Simulation summary

Calculations on the (110) surface of CsCl-type CoTi (film thickness 8.4 Å) with PBE yield a nearest-neighbor distance averaged over all atoms of 2.481 Å, a distance between the top and bottom atomic planes of the slab of 6.408 Å and a min. internuclear distance of 2.377 Å. Calculations on the (110) surface of B2 RuTi (film thickness 12.9 Å) with PET-OMat-S (machine-learned potential) yield a surface energy σ of 2.52 J m-2. Calculations on a nanosheet of Pt1 S4 Sn1 (space group P2/m) (2 ML) with PBE0@PBE yield a calculated E_gap of 2.69 eV. With LDA, we obtain for a nanosheet of S4 Sn1 Ti1 (space group Cm) (2 ML) a workfunction of 6.47 eV.